Calculated properties

According to binary-encounter-Bethe (BEB) theory on Hartree-Fock orbitals with an ωB97M-V threshold, gaseous N2H2 (name: diazene) has a maximum of the total ionization cross section σ_ion(E) for electron collisions of 4.09 Å².

According to r2SCAN, the migration of a lattice Ti atom into a neighboring V_Ti site in TiSi₂ (titanium disilicide) in Cmcm (migration path of 3.31 Å, initial-to-final site vector (0, -0.21, 0.5) in crystal coordinates) (remark: not checked against measurements) has an activation barrier for the jump of 5.03 eV.

According to transition-state theory on rev-vdW-DF2//r²SCAN+rVV10, HfCl4 adsorbed on SiO₂ (amorphous, 4.1 surface F per nm²) (surface cell area 1.45 nm², p = 10 Pa) (remark: not checked against measurements; one patch of a glass that a learned potential made; the slab has a lower form) has a log10 of the equilibrium fractional coverage by the intact molecule at 250 °C, ignoring reactions of -9.1.

At the B3LYP-D4/C-PCM with no outer waters level, Ga(C₃H₅NO₂S)(H₂O)₃⁺ (aq) (octahedral, singlet, ligand bound by 1 amine N, 1 carboxyl O and 1 thiol S; ligand, in any protonation state: L-cysteinate) shows an oxygen–hydrogen bond length for the most positive hydrogen of 0.973 Å, a vibrational ZPE of 435.3 kJ mol⁻¹ and a Ga coordination number of 6.

According to r²SCAN+rVV10, the band of the symmetric Ge-H stretch of GeH3 bonded to Ge (one mode per cell) at the reacting site after the step GeH4(g) → GeH3* + H* (at neighbouring atoms of two dimers in one row (bare Ge and bare Ge)) on adsorbate-free Si(001)-(2x1) (cell area 2.4 nm²) (remark: not checked against measurements; this method's intensities are noisy on Si and Ge, and weak ones by twofold or more; the product may have lower forms) has an out-of-plane IR intensity per cell of 20 km/mol.

At the transition-state theory on ωB97M(2)//PBE0-D3(BJ) level, the gas-phase reaction SiH3I → SiH2 + HI (remark: not checked against measurements; the saddle lies below the separated products) shows a log10[k∞(200 °C)/s⁻¹] of -17.1, a log10[k∞(300 °C)/s⁻¹] of -11.5 and a log10[k∞(400 °C)/s⁻¹] of -7.5.

According to transition-state theory on ωB97M-V//r²SCAN+rVV10, the reaction Ge-H* + BuSH → Ge-SBu* + H2 (BuSH = butanethiol) on Si0.5Ge0.5(100), with OH on each dimer's Si and H on its Ge, on alternate sides of the row (surface cell area 1.22 nm², p = 10 Pa) (remark: r2SCAN+rVV10 missed its lab check on sticking probabilities; one random arrangement of the alloy; with estimated vibrations) has a log10 of the net rate per site in s⁻¹ at 150 °C, ignoring competing reactions of -16.2, a log10 of the net rate per site in s⁻¹ at 250 °C, ignoring competing reactions of -13.3, a log10 of the net rate per site in s⁻¹ at 350 °C, ignoring competing reactions of -11.3 and a log10 of the net rate per site in s⁻¹ at 450 °C, ignoring competing reactions of -9.9.

According to HSE06, silicon-site arsenic adjacent to hydrogen at an interstitial site in 4H-carborundum in P6₃mc (4H polytype, charge +1, spin 1/2, on the quasi-cubic site of Si, about Cs symmetry, nucleus: Si with 4 C at 1.87 to 1.89 Å, 3.04 Å from the atom with the most spin, mean of 2 alike) (remark: this charge is never the stable one; the isotropic part lacks core polarization) has a ²⁹Si principal hyperfine coupling constant (smallest in magnitude) of -20.0 MHz, an intermediate-magnitude principal value of the ²⁹Si hyperfine tensor of -20.6 MHz and a ²⁹Si principal hyperfine coupling constant of largest magnitude of -27.1 MHz.

According to rev-vdW-DF2, SiBr₂Cl₂ on tetragonal MoSi₂(112) with Si termination has a ΔZPE_ads of 0.02 eV, a total net Bader charge summed over the adsorbate atoms of -0.03 e, a work function shift on adsorption at 1 adsorbate per 1.24 nm² of -0.13 eV and a largest harmonic frequency of the adsorbed species of 579 cm-1.

According to transition-state theory on rev-vdW-DF2//r²SCAN+rVV10, the reaction [C4H10O3P]H* + Hf(NMe2)4 → [C4H10O3P]Hf(NMe2)3* + HNMe2 (Hf(NMe2)4 = tetrakis(dimethylamido)hafnium) at a full inhibitor layer of butylphosphonic acid (bound by BuPO3H2 + OH* → PC4H10O3* + H2O; 3.3 per nm²) on a-HfO₂ with an OH site density of 6.7 sites/nm² (surface cell area 1.19 nm², p = 10 Pa) (remark: not checked against measurements; from a constrained structure, not a true saddle; one patch of a glass that a learned potential made; the separated products may be too high; the top may be a constrained point on the way into the layer; with estimated vibrations) has a log10 of the net rate per site in s⁻¹ at 150 °C, ignoring competing reactions of -5.6, a log10 of the net rate per site in s⁻¹ at 250 °C, ignoring competing reactions of -6.0 and a log10 of the net rate per site in s⁻¹ at 350 °C, ignoring competing reactions of -6.3.

At the HSE06 level, ruthenium at an interstitial site in α-gallium(III) nitride (net spin moment: 1 μB for charge +1, 0 μB for charge 0, metastable defect configuration for charge +1) (remark: one charge is never the lowest (negative U); the spin is unsure) shows a (+/0) defect level above the top of the valence band of 2.34 eV and a (+/0) defect level below the bottom of the conduction band of 0.87 eV.

According to ωB97X-D3(BJ), the reactant complex of the gas-phase protolysis Si(CH3)3(N(CH3)2) + HCl → SiCl(CH3)3 + HN(CH3)2 (total electron spin 0) has an entropy minus the summed entropies of the isolated reactants, all at 1 bar and 298 K of -146.8 J/(mol K) and a sum of Hirshfeld atomic charges Σq over the fragment from reactant 1 of 0.43 e.